Simulation summary

- tetragonal Pd2AuAl2 (#127): r2SCAN meta-GGA calculated band gap with spin-orbit coupling 0.00 eV
- cubic Ba2AgBiO6 (#225): HSE06 hybrid DFT calculated band gap with spin-orbit coupling 0.00 eV